DFT results

Br₃NbTe (P2/c), neutral vacancy on the Br sublattice (site 1 of 3), 40-site supercell / BEEF-vdW / calculated energy of the lowest unoccupied state relative to the highest occupied state 0.197 eV
Bi₂Ge₂Te₅ (R3m), Bi-site Mg (site 1 of 2), dopant: Mg, 25% / HSE06 / calculated energy of the lowest unoccupied state relative to the highest occupied state 0.000 eV
low-temperature monoclinic BiO₄P, P-site Si, dopant: Si, 25% / r2SCAN+D4 / calculated energy of the lowest unoccupied state relative to the highest occupied state 0.000 eV
wolframite InTaO4 (P2/c), Re substituting for Ta, 1 in 4 / RS-DDH / calculated energy of the lowest unoccupied state relative to the highest occupied state 2.455 eV / total magnetization of the cell 2 Bohr magnetons / maximum site-projected spin moment 1.053 Bohr magnetons
barium lead tin oxide (Ba₃PbSn₂O₉) (P3̄m1), neutral vacancy on the Ba sublattice (site 2 of 2), 30-site supercell / optB88-vdW / calculated energy of the lowest unoccupied state relative to the highest occupied state 0.000 eV
CdCu₂Se₃SnTe (P1), Sn-site Nb, 1 of 5 replaced / r2SCAN+rVV10 / calculated energy of the lowest unoccupied state relative to the highest occupied state 0.000 eV
stannite Cu2CdSiTe4 (I-42m), Sb substituting for Cd, 1 in 4 / HSE06 / calculated energy of the lowest unoccupied state relative to the highest occupied state 0.000 eV
GeSi₁₀Sn₃ (R3m) / PBEsol (remark: doubtful: it relaxed to a cell whose proportions differ from the given one's by over 8%) / calculated energy of the lowest unoccupied state relative to the highest occupied state 0.000 eV
Hg₂STe₂Zn (P3m1) / TPSSh / calculated energy of the lowest unoccupied state relative to the highest occupied state 0.141 eV
calcium tin oxide (Ca₉Sn₃O₂) (P3̄m1), Sn-site In (site 2 of 2), 1 of 6 replaced / r2SCAN+rVV10 / calculated energy of the lowest unoccupied state relative to the highest occupied state 0.161 eV
lanthanum tantalum oxide (LaTaO₄) (Cmc2₁), La-site Mo, 1 of 4 replaced / HSE06 / calculated energy of the lowest unoccupied state relative to the highest occupied state 2.438 eV / total magnetization of the cell 3 Bohr magnetons
I₃NaO₈ (P4̄), O-site P (site 4 of 4), dopant: P, 3.12% / r2SCAN / calculated energy of the lowest unoccupied state relative to the highest occupied state 1.054 eV